Crystal  Space group  Functional  Maximum local moment m_max [μB]  Volume magnetization μ0M [T]  Energy of the lowest non-ferromagnetic order relative to the ferromagnetic state [meV per magnetic atom]
rubidium nickel cobalt chloride Rb₂NiCoCl₆  P4/mmm, no. 123  r²SCAN+U+rVV10  2.63  0.00  -109